HCl adsorbed on Al/Rh-terminated RhAl(110) precovered with 7.9 P per nm², 1.01 nm² cell
functional: rev-vdW-DF2
remark: the layer has a lower arrangement that the search missed; the search may have missed a lower arrangement of the layer
d(Cl–H) in the adsorbate: 1.34 Å